Calculations on the [Bi(C₂H₇NO)(OH)(H₂O)₃]2+ cation in aqueous media (pentagonal pyramidal, singlet, ligand bound by 1 alcohol OH and 1 amine N, protonated at coordinated alcohol O; ligand, in any protonation state: ethanolamine) with ωB97M-V/SMD//B3LYP-D4 with no outer waters yield an intrinsic atomic orbital charge on Bi of 1.75 e, an intrinsic atomic orbital charge on the ethanolamine ligand of 0.41 e, a mean intrinsic atomic orbital charge per water ligand of 0.12 e, an intrinsic atomic orbital charge on the hydroxide ligand of -0.53 e and an intrinsic atomic orbital charge on the most positive H of 0.434 e.